{"formula": "Sr2InHfO6", "sg": "P21/c", "xc": "DFT (r2SCAN)", "remark": "metallic, and in good metals electrons carry most of the heat", "Pugh's ductility index (B/G)": 2.33, "vl [km/s]": 5.65, "shear wave velocity [km/s]": 2.95, "average sound velocity [km/s]": 3.30, "θD [K]": 409, "glass limit of κ_lat [W m-1 K-1]": 1.1}
{"formula": "Mg2NbPt9", "sg": "P4/mmm", "xc": "DFT (r2SCAN)", "remark": "metallic, and in good metals electrons carry most of the heat", "Pugh's ductility index (B/G)": 2.26, "vl [km/s]": 4.56, "shear wave velocity [km/s]": 2.41, "average sound velocity [km/s]": 2.69, "θD [K]": 323, "glass limit of κ_lat [W m-1 K-1]": 0.85}
{"formula": "Sr3Sn2O7", "sg": "No. 139", "xc": "DFT (r2SCAN)", "Pugh's ductility index (B/G)": 1.71, "vl [km/s]": 6.47, "shear wave velocity [km/s]": 3.71, "average sound velocity [km/s]": 4.12, "θD [K]": 506, "glass limit of κ_lat [W m-1 K-1]": 1.3}
{"formula": "Ca3RuGa3Ge2", "sg": "No. 189", "xc": "DFT (r2SCAN)", "remark": "metallic, and in good metals electrons carry most of the heat", "Pugh's ductility index (B/G)": 1.86, "vl [km/s]": 4.78, "shear wave velocity [km/s]": 2.68, "average sound velocity [km/s]": 2.98, "θD [K]": 327, "glass limit of κ_lat [W m-1 K-1]": 0.77}
{"formula": "UAs", "sg": "No. 221", "xc": "DFT (r2SCAN)", "remark": "metallic, and in good metals electrons carry most of the heat", "Pugh's ductility index (B/G)": 2.67, "vl [km/s]": 3.63, "shear wave velocity [km/s]": 1.81, "average sound velocity [km/s]": 2.04, "θD [K]": 216, "glass limit of κ_lat [W m-1 K-1]": 0.51}
{"formula": "benitoite-type BaZrSi3O9", "xc": "DFT (r2SCAN)", "Pugh's ductility index (B/G)": 2.14, "vl [km/s]": 6.85, "shear wave velocity [km/s]": 3.67, "average sound velocity [km/s]": 4.10, "θD [K]": 503, "glass limit of κ_lat [W m-1 K-1]": 1.3}
{"formula": "Ni2CoTi3(PO4)6", "sg": "P1", "xc": "r2SCAN+U", "Pugh's ductility index (B/G)": 2.29, "vl [km/s]": 8.06, "shear wave velocity [km/s]": 4.24, "average sound velocity [km/s]": 4.74, "θD [K]": 617, "glass limit of κ_lat [W m-1 K-1]": 1.8}
{"formula": "Ni21SnB20", "sg": "No. 221", "xc": "DFT (r2SCAN)", "remark": "metallic, and in good metals electrons carry most of the heat", "Pugh's ductility index (B/G)": 2.13, "vl [km/s]": 6.90, "shear wave velocity [km/s]": 3.71, "average sound velocity [km/s]": 4.14, "θD [K]": 601, "glass limit of κ_lat [W m-1 K-1]": 1.9}
{"formula": "Ir2SnGe", "sg": "No. 59", "xc": "DFT (r2SCAN)", "remark": "metallic, and in good metals electrons carry most of the heat", "Pugh's ductility index (B/G)": 2.86, "vl [km/s]": 4.46, "shear wave velocity [km/s]": 2.18, "average sound velocity [km/s]": 2.45, "θD [K]": 281, "glass limit of κ_lat [W m-1 K-1]": 0.73}
{"formula": "Ba4SnAs4", "sg": "No. 137", "xc": "r2SCAN+rVV10", "Pugh's ductility index (B/G)": 2.06, "vl [km/s]": 3.58, "shear wave velocity [km/s]": 1.94, "average sound velocity [km/s]": 2.17, "θD [K]": 197, "glass limit of κ_lat [W m-1 K-1]": 0.39}
{"formula": "Ba2Sc2(B2O5)(BO3)2", "sg": "No. 15", "xc": "DFT (r2SCAN)", "Pugh's ductility index (B/G)": 2.62, "vl [km/s]": 6.06, "shear wave velocity [km/s]": 3.05, "average sound velocity [km/s]": 3.42, "θD [K]": 440, "glass limit of κ_lat [W m-1 K-1]": 1.3}
{"formula": "V3Ru4Cu", "sg": "R-3m", "xc": "DFT (r2SCAN)", "remark": "metallic, and in good metals electrons carry most of the heat", "Pugh's ductility index (B/G)": 2.46, "vl [km/s]": 6.46, "shear wave velocity [km/s]": 3.32, "average sound velocity [km/s]": 3.72, "θD [K]": 469, "glass limit of κ_lat [W m-1 K-1]": 1.3}
{"formula": "V5W4Ru", "sg": "P4/mmm", "xc": "DFT (r2SCAN)", "remark": "metallic, and in good metals electrons carry most of the heat", "Pugh's ductility index (B/G)": 2.98, "vl [km/s]": 5.47, "shear wave velocity [km/s]": 2.64, "average sound velocity [km/s]": 2.96, "θD [K]": 364, "glass limit of κ_lat [W m-1 K-1]": 1.0}
{"formula": "TmPdGa2", "sg": "No. 63", "xc": "DFT (r2SCAN)", "remark": "metallic, and in good metals electrons carry most of the heat", "Pugh's ductility index (B/G)": 1.98, "vl [km/s]": 4.41, "shear wave velocity [km/s]": 2.42, "average sound velocity [km/s]": 2.70, "θD [K]": 308, "glass limit of κ_lat [W m-1 K-1]": 0.76}
{"formula": "Sr2Ni3Zn2", "sg": "C2/m", "xc": "DFT (r2SCAN)", "remark": "metallic, and in good metals electrons carry most of the heat", "Pugh's ductility index (B/G)": 2.32, "vl [km/s]": 4.04, "shear wave velocity [km/s]": 2.11, "average sound velocity [km/s]": 2.36, "θD [K]": 256, "glass limit of κ_lat [W m-1 K-1]": 0.61}
{"formula": "Ba3CrS5", "sg": "No. 193", "xc": "DFT (r2SCAN)", "remark": "metallic, and in good metals electrons carry most of the heat", "Pugh's ductility index (B/G)": 1.82, "vl [km/s]": 4.15, "shear wave velocity [km/s]": 2.34, "average sound velocity [km/s]": 2.60, "θD [K]": 265, "glass limit of κ_lat [W m-1 K-1]": 0.57}